Within rev-vdW-DF2, an ordered monolayer of the thiol C18H38S (R-SH → RS* + H*, R = octadecyl, H* on a surface anion) on pristine anatase TiO2(101) (5.17 × 10¹⁴ molecules/cm², 2 per cell) (remark: not checked against measurements; not every molecule is bonded to the surface; protons moved, so the layer isn't quite the equation's product) is found to have a SAM formation energy per molecule vs the unfunctionalized surface and gas-phase precursor (negative if exothermic) of -2.15 eV and an areal reaction energy ΔE/A (uncoated surface and gas as reference, ΔE < 0 favorable) of -11.1 eV/nm².

An O atom (bonded to 1 In and 3 Zn; 3.42 Å from the defect) at interstitial H (charge -1; as H on metal; nearest metals Zn at 1.6 Å, In at 2.0 Å, Zn at 2.3 Å, Zn at 2.8 Å and In at 3.3 Å) in amorphous ternary oxide containing indium and zinc in a mole ratio of 1 to 2 was studied in LAK on r²SCAN geometries (remark: such values missed their lab check; a learned potential made the glass; usually not the lowest form at this charge), where its ¹⁷O quadrupole coupling constant (C_Q) equals -2.28 MHz.

the gas-phase ligand exchange Ru(acac)2(CO)2 + SiH2Cl2 → Ru(acac)Cl(CO)2 + SiH2ClOC(CH3)(CHC(CH3)(O)) (acac: acetylacetonate) was studied in ωB97M-V//ωB97X-D3(BJ) (ωB97X-V for some structures) (remark: not checked against measurements; the saddle lies below the separated products), where its enthalpic barrier at 298 K from infinitely separated reactants along the singlet reaction path equals 72.7 kJ mol⁻¹.

The reaction O-H* + Ru(EtCp)2 → O-Ru(EtCp)* + EtCpH (Ru(EtCp)2 = bis(ethylcyclopentadienyl)ruthenium) at a full inhibitor layer of (dimethylamino)trimethylsilane (bound by SiMe3(NMe2) + H* → SiC3H9* + C2H7N; 3.0 per nm²) on hydroxylated monoclinic ZrO2(-111), with 4.5 bridging OH per nm² (1.33 nm² cell, gas at 10 Pa) was studied in transition-state theory on ωB97M-V//r²SCAN+rVV10 (remark: not checked against measurements; from a constrained structure, not a true saddle; with estimated vibrations), where its Arrhenius activation energy for reaction from the adsorbed state (250 °C) equals 6.27 eV, its log10 of the rate constant from the adsorbed state in s⁻¹ at 250 °C equals -47.9 and its log10 γ (γ = reaction probability per collision) at 250 °C equals -60.6.

the gas-phase dissociative electron attachment e⁻ + SnCl3(dmae) → SnCl2(dmae) + Cl⁻ (dmae: 2-dimethylaminoethoxo) was studied in ωB97M-V//ωB97X-D3(BJ) (remark: not checked against measurements), where its thermochemical threshold at 0 K equals 0.03 eV.

the reaction Ru(chd)* → Ru* + chd* on Al-terminated RuAl(100) precovered with 9.3 Al per nm² (1.07 nm² cell, chd: 1,3-cyclohexadiene) was studied in optB88-vdW//rev-vdW-DF2 (remark: the same calculation in rev-vdW-DF2 missed its lab check on clean surfaces' barriers; only an estimate, as no saddle converged; the clean surface's value is doubtful), where its change in transition-state energy from the clean surface, with both energies relative to the gas equals -1.06 eV.

Si0.5Ge0.5(100)-(2×1) with Cl-capped dimers (one Cl per dimer atom) and adsorbed Si2H6 (coverage 0.82 per nm², reacted: split into SiH3Cl (with Cl from the surface, unbound) and SiH3 (on Ge), 1 Si-Si bond opened) was studied in r²SCAN+rVV10 (remark: not checked against measurements; one random arrangement of the alloy; other products may be lower), where its energy of reactive adsorption from the gas phase, negative for exothermic adsorption equals -0.91 eV.

Within r²SCAN+rVV10, octafluorocyclobutane adsorbed on fluorinated α-Al2O3(0001), with 15.3 bridging F per nm² (non-dissociative adsorption, θ = 0.73 nm⁻²) is found to have a slab deformation energy of 0.00 eV, an adsorbate preparation energy of 0.00 eV, an interaction term of the adsorption energy, with adsorbate and surface in their deformed geometries of -0.33 eV and an adsorption energy contribution from nonlocal vdW correlation of -0.25 eV.